Simulation summary

We ran DFT (r2SCAN) on TiMn$_3$C (P4/nmm) and found that its magnetization M is 0.00 μB per atom.
When KNaHgGe (P2$_1$/m) is calculated with r2SCAN+rVV10, the magnetization M is 0.00 μB per atom.
We ran r2SCAN+U on CuNi$_2$PtO$_5$ (Cmmm) (remark: the magnetic order is undecided) and found that its magnetization M is 0.00 μB per atom.
We ran DFT (r2SCAN) on Cs$_2$AuBi (Cmcm) and found that its magnetization M is 0.00 μB per atom.
We ran r2SCANh on K2TiSe3 (Cmc21) and found that its magnetization M is 0.00 μB per atom.
When eta-Mn3N2 (I4/mmm) is calculated with DFT (r2SCAN), the magnetization M is 0.00 μB per atom.
When BiMg3O5 (P-1) is calculated with r2SCAN+rVV10, the magnetization M is 0.00 μB per atom.
We ran r2SCAN+rVV10 on PdGa$_2$O$_5$ (C2/m) and found that its magnetization M is 0.00 μB per atom.
When Hf2MnAl3 (R-3m) is calculated with DFT (r2SCAN), the magnetization M is 0.42 μB per atom.
We ran r2SCAN+U on AuCrF$_3$ (Pmmn) and found that its magnetization M is 0.00 μB per atom.
We ran DFT (r2SCAN) on TiV$_5$GaAl (Cmmm) and found that its magnetization M is 0.00 μB per atom.
We ran DFT (r2SCAN) on Al$_2$N (P6$_3$/mmc) and found that its magnetization M is 0.00 μB per atom.